Calculated properties

According to WC, MnCo5Sb [P4/mmm] (remark: doubtful: the cells may be in different spin or electronic states, so their differences needn't come from the stated change) has a density of electronic states g(E) within roughly 0.2 eV on either side of the Fermi level of 1.294 states/eV per atom and a highest spin magnetic moment among all atomic sites of 0.000 Bohr magnetons.